an O vacancy near the interface of monoclinic ZrO2(001) on amorphous SiO2, 1.9 Å into the amorphous SiO2 from interface 2, at a site bonded to 2 Si, Fermi level at the VBM of monoclinic ZrO2, against O2 molecules by r2SCAN (remark: one site in one model; not checked against measurements) -> E_form(q = +1) 4.88 eV, E_form(q = 0) 5.44 eV
rutile SnO2 (No. 136), aluminum at the tin position adjacent to antimony at the tin position, charge +1, spin 1/2, about C1 symmetry, nucleus: Sn with 6 O at 2.03 to 2.22 Å, 2.22 Å from the atom with the most spin, the lower in isotropic coupling's size of 2 such by PBEsol on HSE06 geometries (remark: the isotropic part lacks core polarization) -> Fermi contact term of the ¹¹⁹Sn hyperfine interaction 138 MHz, A_dip(¹¹⁹Sn) (A∥ = A_iso + 2A_dip) 4.28 MHz